At the HSE06 level, Pd2HfSn (P4/mmm) shows a calculated band gap E$_{g}$ of 0.0 eV.